Simulation summary

Within r²SCAN, the (20-1) surface of FeNi in C2/m (ending in Fe over Ni) is found to have a surface energy σ of 2.5 J/m2.
rhombohedral sodium hexafluoroarsenate(01-12) in R-3 (outermost layer F, subsurface 2 F) was studied in r²SCAN, where its surface energy σ equals 0.1 J/m2.
Within r²SCAN+U, O4 W1 Y1(131) in Cmmm (outermost layer O, subsurface YWO2) is found to have a surface energy σ of 1.1 J/m2.
The (001) surface of ZrAg2 in I4/mmm (ending in Ag over Zr) was studied in r²SCAN, where its surface energy σ equals 1.5 J/m2.
The (010) surface of In4Se3 in Pnnm (ending in InSe over In and Se) was studied in r²SCAN+rVV10, where its surface energy σ equals 0.4 J/m2.
Within r²SCAN, Sc1 Y1(001) in Pmma (outermost layer Y, subsurface Sc) is found to have a surface energy σ of 1.1 J/m2.
Al1 Ge3 Y2(100) in Pnma (outermost layer half a plane of Y, subsurface half a plane of Ge, half a plane of Y and Ge) was studied in r²SCAN, where its surface energy σ equals 0.9 J/m2.
Within r²SCAN, Ca3 O1 Si1(121) in Imma (outermost layer 2 Ca, subsurface Ca) (remark: The ionisation energy lies outside the usual range, so it may be wrong) is found to have a surface energy σ of 0.9 J/m2.
Cu2 La1 Sc1 Si2(10-12) in P-3m1 (outermost layer Si, subsurface Cu) was studied in r²SCAN, where its surface energy σ equals 1.3 J/m2.
Within r²SCAN, the (101) surface of Fe3Co in Immm (ending in half a plane of Fe over Fe and Co) is found to have a surface energy σ of 3.0 J/m2.
Within r²SCAN, In2 Sc5 Te2(001) in Cmce (outermost layer 2 Sc, subsurface In) is found to have a surface energy σ of 1.1 J/m2.
Within r²SCAN, Mg6 S1 Se5(111) in C2/m (outermost layer Mg2Se2, subsurface Mg2SeS) is found to have a surface energy σ of 0.6 J/m2.
Within r²SCAN, Cu2 Mg1 Se4 Si1(110) in Pmn2_1 (outermost layer MgSe, subsurface CuSe) is found to have a surface energy σ of 0.3 J/m2.
Bi4 O11 Ru2(010) in P-1 (outermost layer BiO, subsurface O and Bi) was studied in r²SCAN, where its surface energy σ equals 0.6 J/m2.
Within r²SCAN+rVV10, Te3 Zr2(10-10) in R-3 (outermost layer Te3 Zr2, subsurface Te3 Zr2) is found to have a surface energy σ of 0.9 J/m2.
Within r²SCAN, B2 Ga1 Ir5 Mg2(110) in P4/mbm (outermost layer half a plane of Ga, subsurface MgIr2) is found to have a surface energy σ of 1.9 J/m2.
The (201) surface of BaAuSeF in Cmme (ending in Ba over Se) was studied in r²SCAN, where its surface energy σ equals 0.4 J/m2.
Ag1 Al1 Te4 Zn2(101) in I-42m (outermost layer half a plane of Ag, subsurface Te) was studied in r²SCAN+rVV10, where its surface energy σ equals 0.5 J/m2.
Within r²SCAN, wurtzite-derived zinc silicon nitride(110) (outermost layer ZnN, subsurface Zn) is found to have a surface energy σ of 2.7 J/m2.
Within r²SCAN, Au2 Cu1 F8(010) in P2_1/c (outermost layer F, subsurface Au) is found to have a surface energy σ of 0.3 J/m2.
CaCoSi2O6 pyroxene(110) (outermost layer O, subsurface Co, O and Si) was studied in r²SCAN+U, where its surface energy σ equals 1.0 J/m2.
Al9 Ca1 Ni1(10-11) in P6_3/mmc (outermost layer Al, subsurface Al and 4 Al) was studied in r²SCAN, where its surface energy σ equals 0.9 J/m2.
The (0001) face of sodium indate (NaInO2) in R-3m (outermost layer half a plane of Na, subsurface O) was studied in r²SCAN, where its surface energy σ equals 1.1 J/m2.
Within r²SCAN, the (010) surface of TbRhO3 in Pnma (ending in half a plane of Rh over O) is found to have a surface energy σ of 2.4 J/m2.
Within r²SCAN, the (110) face of iron mononitride (FeN) in F-43m (outermost layer FeN, subsurface FeN) is found to have a surface energy σ of 1.7 J/m2.
Cl7 Cs2 Nb3 O5(100) in C2/c (outermost layer Cs, subsurface 3 Cl) was studied in r²SCAN+rVV10, where its surface energy σ equals 0.2 J/m2.
As2 Ca1 Ru2(001) in I4/mmm (outermost layer half a plane of Ca, subsurface As) was studied in r²SCAN, where its surface energy σ equals 0.7 J/m2.
The (110) surface of antifluorite Mg2Ge in Fm-3m (ending in half a plane of Mg2Ge over Mg2Ge) was studied in r²SCAN, where its surface energy σ equals 0.8 J/m2.
Within r²SCAN, the (102) surface of Mg2PdIn in P4/mmm (ending in Mg over PdIn) is found to have a surface energy σ of 0.8 J/m2.
Ba1 F1 O5 Se1 V1(100) in Pbca (outermost layer O (out of BaO), subsurface Se, O, 2 O, Ba (out of BaO), F, V, O, O, V, F and BaO) was studied in r²SCAN, where its surface energy σ equals 0.4 J/m2.
Within r²SCAN, B7 Mn1 Y3(100) in Cmcm (outermost layer B7 Mn1 Y3, subsurface B7 Mn1 Y3) is found to have a surface energy σ of 2.3 J/m2.
The (121) surface of RhPt4 in I4/m (ending in RhPt4 over RhPt4) was studied in r²SCAN, where its surface energy σ equals 1.8 J/m2.